## PdHg (P213), (001) surface, 13.0 Å film
r2SCAN results
surface energy γ: 0.73 J/m²

## Nb5TiC6 (C2/m), (010) surface, 4.7 Å film
PET-OMat-S (machine-learned potential) results
surface energy γ: 3.07 J/m²

## Au2In6Sn(10-10) slab (P-3m1), thickness t = 12.1 Å
PBEsol results
surface energy γ: 0.66 J/m²

## Zr5Fe4Co(110) slab (P4/mmm), thickness t = 8.8 Å
r2SCAN results
surface energy γ: 1.88 J/m²

## KIrS2 (R-3m), (11-20) surface, 7.4 Å film
mBEEF results
remark: doubtful: it includes the strain energy of another functional's geometry
surface energy γ: 0.80 J/m²

## NaBeP(100) slab (P4/nmm), thickness t = 7.5 Å
r2SCAN results
surface energy γ: 0.62 J/m²

## NaMg2InSe4(100) slab (I-42m), thickness t = 12.5 Å
PET-MAD-S 1.6 (machine-learned potential) results
surface energy γ: 0.65 J/m²

## Ba2TbNbO6(100) slab (I4/m), thickness t = 11.9 Å
MACE-MPA-0 (machine-learned potential) results
surface energy γ: 0.94 J/m²

## ZrTi3N2(010) slab (Amm2), thickness t = 10.4 Å
MS1 results
remark: doubtful: it includes the strain energy of another functional's geometry
surface energy γ: 2.23 J/m²

## Ba5Mg4In4 (C2/m), (101) surface, 14.1 Å film
r²SCAN+SOC results
remark: doubtful: it includes the strain energy of another functional's geometry
surface energy γ: 0.57 J/m²

## ZrPd2Cu(001) slab (Pmmn), thickness t = 9.7 Å
r²SCAN+rVV10 results
surface energy γ: 2.20 J/m²

## Pb2CdSnTe4 (R3m), (11-20) surface, 6.7 Å film
r2SCAN results
surface energy γ: 0.36 J/m²

## Ti3MoC4(11-20) slab (R-3m), thickness t = 4.6 Å
HSEsol results
remark: doubtful: it includes the strain energy of another functional's geometry
surface energy γ: 4.01 J/m²

## ZnMoN2(11-20) slab (P6_3mc), thickness t = 7.2 Å
PET-OMat-S (machine-learned potential) results
surface energy γ: 2.14 J/m²

## TiSnS4 (Imma), (110) surface, 7.5 Å film
WC results
remark: doubtful: it includes the strain energy of another functional's geometry
surface energy γ: 0.35 J/m²

## InGaAl3Sb5 (Imm2), (010) surface, 6.6 Å film
PET-OMat-S (machine-learned potential) results
surface energy γ: 0.49 J/m²

## ZrPt7Si2 (I4/mmm), (100) surface, 4.0 Å film
PBEsol results
surface energy γ: 2.18 J/m²

## HfAgCuIn(110) slab (F-43m), thickness t = 9.2 Å
PBEsol results
surface energy γ: 1.45 J/m²

## LaY2In6 (P6/mmm), (10-10) surface, 14.7 Å film
MS-PBEl results
remark: doubtful: it includes the strain energy of another functional's geometry
surface energy γ: 0.71 J/m²

## ZrTi2V2N5(110) slab (I4/mmm), thickness t = 8.5 Å
MACE-MPA-0 (machine-learned potential) results
surface energy γ: 1.03 J/m²

## VCoNi2Si5(100) slab (Imm2), thickness t = 3.8 Å
r²SCAN+rVV10 results
surface energy γ: 2.04 J/m²

## Ti2NbPd8(001) slab (C2/m), thickness t = 12.0 Å
PET-MAD-S 1.6 (machine-learned potential) results
surface energy γ: 1.94 J/m²

## Y2ZnIn(110) slab (P4/mmm), thickness t = 10.1 Å
PET-MAD-S 1.6 (machine-learned potential) results
surface energy γ: 1.10 J/m²

## Co4Pd(11-20) slab (R-3m), thickness t = 5.1 Å
PBEsol results
surface energy γ: 2.40 J/m²

## Mg2Pd2Ga3(001) slab (C2/m), thickness t = 12.4 Å
MACE-MPA-0 (machine-learned potential) results
surface energy γ: 1.04 J/m²

## SrCaMgAsSb(100) slab (Cmc2_1), thickness t = 9.0 Å
PET-OMAD-S (machine-learned potential) results
surface energy γ: 0.82 J/m²

## La3ZnAl3Si2 (P-62m), (10-10) surface, 12.5 Å film
HSE06 results
remark: doubtful: it includes the strain energy of another functional's geometry
surface energy γ: 1.02 J/m²

## Ru3Ir2Co (P-3m1), (10-10) surface, 4.6 Å film
LDA results
remark: doubtful: it includes the strain energy of another functional's geometry
surface energy γ: 3.63 J/m²

## BaVNiP2 (I-4m2), (100) surface, 7.7 Å film
PBEsol results
surface energy γ: 1.33 J/m²

## Pd4Te(101) slab (P-42_1c), thickness t = 7.9 Å
MACE-MPA-0 (machine-learned potential) results
surface energy γ: 0.93 J/m²

## SrPtGa(11-20) slab (P-6m2), thickness t = 6.5 Å
r2SCAN results
surface energy γ: 0.98 J/m²

## Nb5W4(110) slab (I4/mmm), thickness t = 13.7 Å
PBEsol results
surface energy γ: 2.79 J/m²